Computed values

vdW-DF2 run on lanthanum cobalt palladium antimonide (LaCoPdSb2) (space group P4/nmm) (remark: doubtful: it includes the strain energy of another functional's geometry) finished: formation enthalpy = -0.39 eV atom⁻¹
HSE06 run on titanium molybdenum carbide (TiMoC2) (space group R-3m) (remark: doubtful: it includes the strain energy of another functional's geometry) finished: formation enthalpy = -0.53 eV atom⁻¹
r2SCAN run on RbKCu2H4 (space group F-43m) finished: formation enthalpy = -0.14 eV atom⁻¹
PBEsol run on palladium gallium tin germanide (Pd8Ga6SnGe) (space group R3) finished: formation enthalpy = -0.64 eV atom⁻¹
WC run on cobalt molybdenum phosphide (CoMoP2) (space group P63/mmc) (remark: doubtful: it includes the strain energy of another functional's geometry) finished: formation enthalpy = -0.69 eV atom⁻¹
PET-MAD-S 1.6 (machine-learned potential) run on Pd-Sn compound Pd5Sn (space group C2/m) finished: formation enthalpy = -0.36 eV atom⁻¹
PBEsol run on Al2CN5Ti8 (space group P-3m1) finished: formation enthalpy = -1.51 eV atom⁻¹
PET-MAD-S 1.6 (machine-learned potential) run on Ca-Mg-Al compound Ca3Mg2Al7 (space group C2/m) finished: formation enthalpy = -0.25 eV atom⁻¹
MS-B86bl run on AsCl6Li2Rb (space group R-3) (remark: doubtful: it includes the strain energy of another functional's geometry) finished: formation enthalpy = -1.36 eV atom⁻¹
vdW-DF-cx run on titanium vanadium nitride (TiV3N2) (space group Imma) (remark: doubtful: it includes the strain energy of another functional's geometry) finished: formation enthalpy = -1.29 eV atom⁻¹
PBEsol run on LaCu2Au (space group Cmcm) finished: formation enthalpy = -0.28 eV atom⁻¹
HSE06 run on Pd-Bi compound Pd3Bi (space group Pmma) (remark: doubtful: it includes the strain energy of another functional's geometry) finished: formation enthalpy = -0.44 eV atom⁻¹
HSE06 run on titanium molybdenum tungsten phosphide (Ti4MoWP4) (space group P4/m) finished: formation enthalpy = -1.01 eV atom⁻¹
PBEsol run on AuIn4Mg4Pd3Zr4 (space group P-43m) finished: formation enthalpy = -0.43 eV atom⁻¹
r2SCAN run on molybdenum indium oxide (MoInO4) (space group P21/c) (remark: doubtful: it includes the strain energy of another functional's geometry) finished: formation enthalpy = -1.95 eV atom⁻¹
HSE06+D3(BJ) run on Nb3SeTe5 (space group Cm) finished: formation enthalpy = -0.61 eV atom⁻¹
MS0 run on CuIn2AsS2 (space group I-4m2) (remark: doubtful: it includes the strain energy of another functional's geometry) finished: formation enthalpy = -0.38 eV atom⁻¹
LDA run on BaCa2MgSi2O8 (space group P-3) (remark: doubtful: it includes the strain energy of another functional's geometry) finished: formation enthalpy = -3.54 eV atom⁻¹
HSE06 run on Ta2WMoC4 (space group P3m1) (remark: doubtful: it includes the strain energy of another functional's geometry) finished: formation enthalpy = -0.22 eV atom⁻¹
PBEsol run on InAl3As2Sb2 (space group R3m) finished: formation enthalpy = -0.19 eV atom⁻¹
PBEsol run on MnTiF6 (space group Fm-3m) finished: formation enthalpy = -3.02 eV atom⁻¹
TPSS run on AlGa3In4S6Se2, 2D sheet (remark: doubtful: it includes the strain energy of another functional's geometry) finished: formation enthalpy = -0.61 eV atom⁻¹
PET-OMat-S (machine-learned potential) run on yttrium scandium indium nitride (YSc4In2N7) (space group C2/m) finished: formation enthalpy = -1.28 eV atom⁻¹
PBEsol run on BCCo5Ga (space group Imm2) finished: formation enthalpy = -0.15 eV atom⁻¹
HSE06 run on Sc3RhPt3 (space group R-3) (remark: doubtful: it includes the strain energy of another functional's geometry) finished: formation enthalpy = -1.29 eV atom⁻¹
r2SCAN run on AlFrPo2 (space group C2/c) finished: formation enthalpy = -0.77 eV atom⁻¹
r2SCAN run on Ti-Cu-Ag compound Ti4Cu5Ag (space group Cmmm) finished: formation enthalpy = -0.03 eV atom⁻¹
vdW-DF-cx run on Nb-Pt compound Nb4Pt5 (space group I4/mmm) (remark: doubtful: it includes the strain energy of another functional's geometry) finished: formation enthalpy = -0.50 eV atom⁻¹
r²SCAN+SOC run on PSbSnSr2 (space group P21/m) (remark: doubtful: it includes the strain energy of another functional's geometry) finished: formation enthalpy = -0.94 eV atom⁻¹
optB88-vdW run on Ta3WMo2 (space group P4/mmm) (remark: doubtful: it includes the strain energy of another functional's geometry) finished: formation enthalpy = -0.17 eV atom⁻¹
vdW-DF-cx run on nickel hafnium silicide (Ni2HfSi) (space group Pmma) (remark: doubtful: it includes the strain energy of another functional's geometry) finished: formation enthalpy = -0.60 eV atom⁻¹
PET-OMat-S (machine-learned potential) run on yttrium cobalt germanide (YCoGe2) (space group Cmcm) finished: formation enthalpy = -0.65 eV atom⁻¹